Simulation summary

When Ca2YSe3 (space group P-3m1) is calculated with r2SCAN+rVV10, the cell volume per atom is 25 A^3/atom.